{"formula": "CoGe2", "sg": "I4/mmm", "xc": "LDA", "remark": "doubtful: it includes the strain energy of another functional's geometry", "E_f [eV/atom]": 0.13}
{"formula": "SnCl2", "sg": "P-3m1", "xc": "r²SCAN+rVV10", "E_f [eV/atom]": -1.10, "experimental value": "SnCl2 (Pnma): formation enthalpy -333 kJ/mol (298 K)"}